DFT results

According to rev-vdW-DF2, the band of the O-H stretch of weakly hydrogen-bonded OH bonded to Hf and Si (mixed with the O-H stretch of weakly hydrogen-bonded OH bonded to Si; one mode per cell) at the reacting site after the step O-HfBr3* + H → O-HfBr2* + HBr (earlier: HfBr4 binds at O-H and loses Br as HBr) on (101)-oriented alpha-cristobalite SiO2 with 4.9 Q3 Si-OH surface sites per nm² (simulation cell of 1.6 nm²) (remark: such values missed their lab check in r2SCAN+rVV10; the product may have lower forms) has a harmonic vibrational frequency of 3411 1/cm.